DFT results

With optB88-vdW//r2SCAN+rVV10, we obtain for the reaction WF6 → WF5* + F* at a full inhibitor layer of bis(dimethylamino)dimethylsilane (bound by SiMe2(NMe2)2 + H* → SiC4H12N* + C2H7N; 1.8 per nm²), less one molecule per cell, on non-crystalline Al₂O₃ with 7.2 surface OH groups per square nanometer (slab cell with a surface area of 1.11 nm²) (remark: not checked against measurements; one patch of a glass that a learned potential made; other bonds change too; the slab has a lower form; the top may be a constrained point on the way into the layer) a transition-state energy referenced to the reactants at infinite separation of -0.28 eV and a ΔE_TS, inhibited minus uninhibited surface, each at its best site of 1.02 eV. Calculations on the reaction NbCp(CO)* → Nb(Cp)* + CO* on Si-terminated NbSi2(10-12) with rev-vdW-DF2 (remark: this method missed its lab check; the surface itself rearranges; no saddle, as the path falls straight to the products) yield a forward barrier on the proposed reaction coordinate, measured from the adsorbed reactant of 0.31 eV. With r2SCAN, we obtain for a pair of substitutional F and S atoms on the Cu sublattice of Cu (No. 225) (108-site supercell, 2.91 Å apart, on lattice sites 2.53 Å apart, sharing no host neighbours) (remark: this method missed its lab check on indium's pairs in Cu and Ag) an E_b (positive if bound) of 0.492 eV. Calculations on a Ruᵢ center in diamond-cubic Ge with HSE06 yield a shortest Ru–Ge bond length, q = +1 of 2.32 Å, a shortest Ru–Ge bond length, q = 0 of 2.36 Å and a shortest Ru–Ge bond length, q = -1 of 2.42 Å. With transition-state theory on r2SCAN+rVV10, we obtain for the reaction Hf(MeCp)2Me(OMe) → Hf(MeCp)2(OMe)* + Me* (Hf(MeCp)2Me(OMe) = methoxo(methyl)bis(methylcyclopentadienyl)hafnium) at a full inhibitor layer of acetylacetone (enol) (bound by Hacac → C5H7O2* + ½ H2; 2.5 per nm²) on clean ruthenium (0001) surface (A = 1.57 nm², P = 10 Pa) (remark: not checked against measurements; from a constrained structure, not a true saddle; the product can fall back, so it assumes a further step that takes 1 s; with estimated vibrations) a log10 of net reaction events per site per second at 150 °C, disregarding competing reactions of -8.9, a log10 of net reaction events per site per second at 250 °C, disregarding competing reactions of -10.6 and a log10 of net reaction events per site per second at 350 °C, disregarding competing reactions of -11.7. Calculations on the reactant-side complex (gas-phase addition, MoO₂I₂ + N₂H₄ → MoO(NH₂NH)(OH)I₂) (in the singlet electronic state) with ωB97X-D3(BJ) yield a H-N bond length (bond that breaks during the reaction) of 1.02 Å, a Mayer bond order (MBO) of the H–N bond cleaved during the reaction of 0.98, a r_Mo–N (bond formed during the reaction) of 2.26 Å, a Mo-N Mayer bond order (bond formed by the reaction) of 0.54, a r_H–O (bond formed during the reaction) of 2.51 Å and a H-O Mayer bond order (bond formed by the reaction) of 0.00. With LC-ωPBE-D3(BJ)/SMD//B3LYP-D4, we obtain for Si-N bond breaking by H2O (aqueous, Si3N4 cluster model Si(NH₂)₃-N(SiH₃)₂) (associative route in pure H₂O, 3 explicit waters in addition to the reactants) (remark: this method missed its lab check; the change with temperature is unreliable; probably overstates the barrier, as another protonated group would leave first; ωB97M-V's Si-N barriers are far below those from measured etch rates) a log₁₀(k_TST/s⁻¹) per bond (pure H₂O, 80 °C) of -1.7 and a log₁₀(k_TST/s⁻¹) per bond (pure H₂O, 160 °C) of 0.5. With CCSD(T)//ωB97X-D3(BJ), we obtain for the gas-phase dissociative ionization e⁻ + NbMe4 → NbMe3 + CH3⁺ + 2 e⁻ (remark: not checked against measurements) a thermodynamic threshold (T = 0 K) of 12.69 eV. Calculations on the gas-phase dissociative ionization e⁻ + Se(NHMe)2 → Se(NHMe)⁺ + NHMe + 2 e⁻ with CCSD(T)//ωB97X-D3(BJ) (remark: not checked against measurements) yield a thermodynamic threshold (T = 0 K) of 10.12 eV. Calculations on an O atom (neighbours Zn at 2.00 Å (which has 4 O), Ga at 2.01 Å (5 O), In at 2.06 Å (6 O), In at 2.26 Å (5 O)) in amorphous InGaZnO₄ cooled from the melt at 270 K/ps (quenched configuration 3, free of defects, after an energy-lowering rearrangement, broadening width 1 eV, measured ZnO peak used as the energy calibration standard) with LAK with a full core hole on r2SCAN geometries (remark: such values missed their lab check; a learned potential made the glass) yield a photon energy at which the O K-edge absorption cross section first reaches 0.25 Mb of 531.75 eV, a center of gravity of the O K-edge absorption from 528 to 548 eV of 538.82 eV, an E_peak (O K-edge XAS, peak 1 of 3) of 533.2 eV, a hν at the 2nd of 3 O K-edge absorption maxima of 540.7 eV and an oxygen K-edge NEXAFS peak position (3rd peak out of 3) of 545.4 eV. Calculations on a surface Hf atom (bonded to 6 O, and to I of the adsorbate; 1.6 Å below the adsorbate-free surface's top heavy atom; one of 3 alike) beside intact adsorbed HfI4 on hydroxylated monoclinic HfO₂(1̄11) surface (2.3 terminal OH/nm², 2.3 bridging OH/nm²) (surface coverage 0.76 nm⁻²) with r2SCAN ΔSCF on r2SCAN+rVV10 geometries (remark: its lab check passed, but had no case like this; its calibration, in a metal, may not carry over; at best metastable, as a reacted form is lower; a bond of the surface opens; less sure for a transition metal in a compound) yield a Hf 4f7/2 BE (vs. E_vac of the adsorbate-free surface, one-point calibration to experiment) of 21.49 eV. With a collision-limit estimate on r2SCAN-D4//PBE0-D3(BJ) with Lindemann falloff, we obtain for the gas-phase reaction CH3NCH2 → CH2N + CH3 (remark: not checked against measurements) a log10(k_max / s⁻¹) at 300 °C in 100 Pa N₂, with k_max an upper bound on the rate constant of -8.9. Calculations on the initial uptake of (ethylcyclopentadienyl)(pyrrolyl)ruthenium with no inhibitor on amorphous WO3 with 4.1 OH per nm² (a model of tungsten's native oxide) versus amorphous SiO2 with 4.1 OH per nm² (precursor at 10 Pa) with transition-state theory on optB88-vdW//r2SCAN+rVV10 (no better than guessing on published processes) (remark: r2SCAN+rVV10 missed its lab check on sticking probabilities; first steps on ideal surfaces, not a film's selectivity; one patch of a glass that a learned potential made; the limits are for a further step that takes 1 s or no time; the slab has a lower form; this approach missed its lab check on selectivity; uptake on SiO2 is rough) yield a lower bound on log10 of the oxidized W:SiO₂ uptake-rate ratio at 250 °C of 0.0 and an upper end of the estimated range of log10 of the oxidized W to SiO₂ uptake rate ratio at 250 °C of 2.4. With r2SCAN+rVV10, we obtain for Pca2₁ ZrO₂ with Ge on 12.5% of cation sites, the dopants filling neighbouring cation planes one after another along a (Zr₂₈Ge₄O₆₄ cell at its equilibrium lattice parameters) an ECN of Ge of 5.1, a mean bond distance of Ge to its bonded neighbours of 1.878 Å, an ECN of Zr of 6.6, a mean bond distance of Zr to its bonded neighbours of 2.140 Å, an ECN of O of 3.1 and a mean bond distance of O to its bonded neighbours of 2.092 Å. Calculations on TiO₂:Bi,F (rutile, 1 Bi_Ti + 1 F_O in 8 f.u.) (most stable configuration found, fully relaxed cell, monoclinic Cm, parent rutile axes with a ≤ b, monodomain, constant strain, T = 0 K) with LDA (remark: the same calculation in r2SCAN+rVV10 missed its lab check; undoped rutile TiO2 comes out much too soft) yield a lowest principal static dielectric constant of 28.8, a second-largest principal static dielectric constant of 62.3 and a largest eigenvalue of the static dielectric tensor of 65.7. With r2SCAN+rVV10, we obtain for the etch step (*Si)2(*SiF)GeF → the surface without it + GeF2(g) (GeF2 leaving, with its neighbour's F; Ge in place of the reacting Si atom) on (2×1)-reconstructed Si(100) carrying one F on every dimer atom (A = 1.18 nm² per surface cell) (remark: for the first to leave a perfect terrace) a ZPE correction to the reaction energy with products fully separated of -0.13 eV.